Q: What does r²SCAN on r²SCAN+rVV10 geometries give for a surface O atom (bonded to Si, and to V of the adsorbate; 0.1 Å above the adsorbate-free surface's top heavy atom) beside the adsorbed product of the step O-VOCl2* + H2O → O-VOCl(OH)* + HCl (earlier: VOCl3 binds at O-H and loses Cl as HCl) on SiO2(101) (α-cristobalite, single SiOH: 4.9 nm⁻²) (coverage 0.61 × 10¹⁴ cm⁻²) (remark: the product may have lower forms)?
A: The Bader charge of O (ground state) is -1.31 e and the Bader charge of O (with the core hole, counting its charge) is -0.79 e.

Q: What does r²SCAN give for the Mg–Y complex (MgHf–YHf) in HfZrO4 (HZO) (space group Pc) (polar orthorhombic phase, Hf and Zr in alternate (001) planes, charge -1, atom: O with 1 O at 1.51 Å, 1 Mg at 1.99 Å, 1 Zr at 2.22 Å and 1 Y at 3.05 Å, 2.0 Å from the defect)?
A: The Bader charge of O (ground state) is -0.75 e and the change in the Bader charge of O (from the perfect crystal) is 0.57 e.